Compound	Space group	System	Theory	Result
BeB2Se4	I-4	-	r²SCAN	V/N 17.1 A^3/atom
C15 NaPt2	-	-	rev-vdW-DF2	ρ_calc 12.83 g/cm3; density of states at the Fermi level 0.376 per eV per atom
Al4LaLi4Mg4	I4/mmm, #139	-	PBE	ρ_calc 2.37 g/cm3; atomisation energy per atom 2.49 eV/atom; density of states at the Fermi level 0.48 per eV per atom
Br6RhSnTl	P1, #1	-	vdW-DF-cx	ρ_calc 5.83 g/cm3; energy above the lowest-energy combination of other phases 14 meV per atom
C3FScTa4	P-3m1, #164	-	r²SCAN+D4	ρ_calc 11.80 g/cm3; density of states at the Fermi level 0.19 per eV per atom
CrLiO4Sn	Imma, #74	-	r²SCAN	maximum atomic magnetic moment μ_max 2.44 μ_B; net magnetization 0.00 T; energy gain of the FM state over the most stable alternative spin configuration -13 meV per magnetic atom
RbAgSc2Se4	Cmcm	-	r²SCAN+rVV10	total magnetic moment per atom 0.00 μ_B/atom
AlFe7	Im-3m, #229	transition: Curie	PBE force theorem	Curie-Weiss temperature ΘCW from force-theorem exchange parameters 1818 K; width of the magnon spectrum from force-theorem calculations 748 meV; Dsw (magnetic force theorem) 373 meV Å²
Cu2MgSiTe4	P-42m, #111	-	HSEsol	calculated band gap 0.47 eV
Ca3RhO6	R-3c	transition: Néel	r²SCAN linear response	θCW (linear response) -79 K; magnon bandwidth from linear-response theory 20 meV; magnon velocity from linear response 8.8 km s⁻¹
NiMn2(BO3)2	Pnn2	transition: Curie	r²SCAN+U fit to orders, Monte Carlo	Curie temperature from exchange parameters fitted to energies of magnetic configurations 49 K
Ag2HgSnTe4	I-4, #82	-	r²SCAN+rVV10	compression modulus 44 GPa
CuF20Sb2Xe4	I-4, #82	-	r²SCAN+rVV10	ρ_calc 4.24 g/cm3; energy above the lowest-energy combination of other phases 0 meV per atom; atomisation energy per atom 2.65 eV/atom
CuLi6O10	Cm, #8	-	PBE	V/N 9.3 A^3/atom
Cu2LaMg	R-3m, #166	-	r²SCAN	formation energy from the elements -0.15 eV/atom
BaIn2Sn4	Cc	-	PBE	total magnetic moment per atom 0.00 μ_B/atom